Pd2AgCuIn (space group R3m), Bi substituting for Ag, 1 in 7 by GGA-PBEsol → mean density of states in a window of roughly ±0.4 eV centred on EF 0.502 states/eV per atom